First-principles data

## MnZrGe2 (space group P4/nmm)
r²SCAN+rVV10 results
N(E) within ~0.2 eV of E_F: 0.397 states/eV per atom
spin polarisation near the Fermi level: -4.03 %
maximum atom-resolved spin moment: 2.770 μB

## CoZr2Si2(001) slab (space group C2/m), slab thickness = 8.2 Å
DFT-PBEsol results
N(E) within ~0.2 eV of E_F: 0.907 states/eV per atom

## Sn3Pt7 (space group C2/m)
hybrid DFT (HSE06) results
N(E) within ~0.2 eV of E_F: 0.190 states/eV per atom

## BiNiTe(11-20) slab (space group P3m1), slab thickness = 8.0 Å
hybrid DFT (HSE06) results
remark: doubtful
N(E) within ~0.2 eV of E_F: 0.244 states/eV per atom

## Fe3Ga2 (space group R-3m), (11-20) surface, 6.1 Å film
HSE12 results
remark: doubtful: the cells may be in different spin or electronic states, so their differences needn't come from the stated change
N(E) within ~0.2 eV of E_F: 0.249 states/eV per atom
spin polarisation near the Fermi level: -7.71 %
maximum atom-resolved spin moment: 3.173 μB

## SnAg2Au(100) slab (space group I-4m2), slab thickness = 8.6 Å
MS-PBEl results
N(E) within ~0.2 eV of E_F: 0.353 states/eV per atom

## Pt3Fe2(100) slab (space group Fdd2), slab thickness = 6.9 Å
DFT (LDA) results
N(E) within ~0.2 eV of E_F: 1.062 states/eV per atom
spin polarisation near the Fermi level: -59.51 %
maximum atom-resolved spin moment: 3.075 μB

## Ga2Zn2Ag7(010) slab (space group Imm2), slab thickness = 17.6 Å
r²SCAN+SOC results
N(E) within ~0.2 eV of E_F: 0.279 states/eV per atom

## Ti2V2Ir (space group I4/mmm), (110) surface, 8.6 Å film
DFT (r2SCAN) results
N(E) within ~0.2 eV of E_F: 0.889 states/eV per atom

## Co2Fe(001) slab (space group C2/m), slab thickness = 15.8 Å
hybrid DFT (HSE06) results
N(E) within ~0.2 eV of E_F: 0.326 states/eV per atom
spin polarisation near the Fermi level: -28.85 %
maximum atom-resolved spin moment: 3.168 μB

## Cu2I3 (space group Cc)
DFT-PBEsol results
N(E) within ~0.2 eV of E_F: 0.744 states/eV per atom

## HfNiAs2, film, in (100) orientation,, thickness: approx. 10 Å, indexing: ordered cell
MS-B86bl results
N(E) within ~0.2 eV of E_F: 0.670 states/eV per atom